Q: What does r2SCAN+rVV10 give for a neutral Ge atom on Si's site in clean Si(001)-(2×1) surface, εxx = εyy = +3.0% (2.51 nm² cell) (remark: this method missed its lab check)?
A: The E(layer 6) − E(layer 9) is 0.00 eV.